| Crystal | Space group | Functional | Formation energy per atom [eV/atom] | measured |
|---|---|---|---|---|
| LaPd6Sb4 | P-6m2 | DFT (r2SCAN) | -0.6 | - |
| trigonal Tm2O2S (thulium oxysulfide) | P-3m1 | hybrid DFT (HSE06) | -3.4 | - |
| monoclinic FeSn23Ge8Te32 | Cm | r2SCAN+rVV10 | -0.2 | - |
| triclinic Ba7Sr8LuO2(O2)15 | P1 | r2SCAN0 | -2.1 | - |
| monoclinic Ta18WGe11 | C2 | DFT (r2SCAN) | -0.3 | - |
| TlMo3Te3 | P63/m | r2SCAN+rVV10 | -0.3 | - |
| Sr8Pt8Te7SeO48 | P312 | r2SCANh | -1.5 | - |
| tetragonal La2MgSb4 | P-4m2 | r2SCAN+rVV10 | -1.0 | - |
| Ca2RhIrO6 | P21/c | DFT (r2SCAN) | -1.9 | - |
| rhombohedral Ca4ZnO5 | R-3m | r2SCAN+rVV10 | -2.9 | - |
| Sc2O2S | P63/mmc | r2SCAN+rVV10 | -3.4 | formation enthalpy -1828 kJ/mol (hexagonal, 298 K) |
| Ca7Sn16NbO32 | Cm | r2SCANh | -2.0 | - |